Computed values

Fe9Ti2Zr (space group R-3m) by r²SCAN -> average Bader volume of Zr 14.2 Å³, average Bader volume of Ti 11.1 Å³, average Bader volume of Fe 13.9 Å³
Zr3Sc7 (space group C2/m) by r²SCAN -> average Bader volume of Sc 17.0 Å³, average Bader volume of Zr 40.8 Å³
C13H16N4O5 (space group Cc) by r2SCAN+rVV10 -> average Bader volume of C 8.3 Å³, average Bader volume of H 4.7 Å³, average Bader volume of O 16.9 Å³, average Bader volume of N 12.6 Å³
Mo4CoK4O15 (space group P-1) by r2SCAN+U -> average Bader volume of K 19.4 Å³, average Bader volume of Co 9.5 Å³, average Bader volume of Mo 10.3 Å³, average Bader volume of O 16.4 Å³
ZnP2O6 (space group Cc) by r²SCAN -> average Bader volume of Zn 10.4 Å³, average Bader volume of P 2.9 Å³, average Bader volume of O 17.0 Å³
MgZrGa (space group I4/mmm) by r²SCAN -> average Bader volume of Mg 6.9 Å³, average Bader volume of Zr 17.9 Å³, average Bader volume of Ga 31.9 Å³
PmNd2Li3Se6 (space group C2/m) by r²SCAN -> average Bader volume of Li 4.2 Å³, average Bader volume of Nd 19.6 Å³, average Bader volume of Pm 19.0 Å³, average Bader volume of Se 37.9 Å³
TiGeSi (space group Fdd2) by r²SCAN -> average Bader volume of Ti 10.2 Å³, average Bader volume of Ge 17.5 Å³, average Bader volume of Si 17.0 Å³
Au3RhLa6 (space group P2_1/c) by r²SCAN -> average Bader volume of La 27.9 Å³, average Bader volume of Rh 32.0 Å³, average Bader volume of Au 38.8 Å³
C11H18N6 (space group P-1) by r2SCAN+rVV10 -> average Bader volume of C 7.2 Å³, average Bader volume of H 6.4 Å³, average Bader volume of N 13.1 Å³
CdCu2SiTe2Se2 (space group Fmm2) by r2SCAN+rVV10 -> average Bader volume of Cu 16.0 Å³, average Bader volume of Cd 22.4 Å³, average Bader volume of Si 13.1 Å³, average Bader volume of Te 35.4 Å³, average Bader volume of Se 29.8 Å³
InZn2RhBa (space group P4/mmm) by r²SCAN -> average Bader volume of Ba 28.6 Å³, average Bader volume of Rh 23.5 Å³, average Bader volume of Zn 21.9 Å³, average Bader volume of In 27.4 Å³
Rh6Ge2Si (space group P-62m) by r²SCAN -> average Bader volume of Rh 15.5 Å³, average Bader volume of Ge 12.2 Å³, average Bader volume of Si 9.0 Å³
SnNaSbTe3 (space group P3m1) by r2SCAN+rVV10 -> average Bader volume of Na 10.3 Å³, average Bader volume of Sn 25.7 Å³, average Bader volume of Sb 25.6 Å³, average Bader volume of Te 42.4 Å³
PdY2S (space group Cmcm) by r²SCAN -> average Bader volume of Y 15.8 Å³, average Bader volume of Pd 29.2 Å³, average Bader volume of S 27.2 Å³
Sr2Pd6Ge3 (space group P-62m) by r²SCAN -> average Bader volume of Sr 17.5 Å³, average Bader volume of Pd 20.6 Å³, average Bader volume of Ge 18.3 Å³